Simulation summary

* orthorhombic BaVO3 [C222_1]: r2SCAN+U atomic volume 13 Å³/atom